Crystal & Space group & Functional & Remark & Bulk over shear modulus & Longitudinal sound speed [km/s] & Transverse sound speed [km/s] & Mean sound speed [km/s] & Debye temperature [K] & Minimum lattice thermal conductivity [W/(m K)] \\
\hline
Y$_{2}$NiGa & P2$_{1}$/m, No. 11 & DFT (r2SCAN) & metallic, and in good metals electrons carry most of the heat & 2.72 & 4.24 & 2.11 & 2.36 & 252 & 0.60 \\
C$_{16}$H$_{11}$AgF$_{2}$N$_{3}$O$_{2}$P & P$\bar{1}$, No. 2 & r²SCAN+rVV10 & - & 2.35 & 4.23 & 2.20 & 2.47 & 330 & 0.97 \\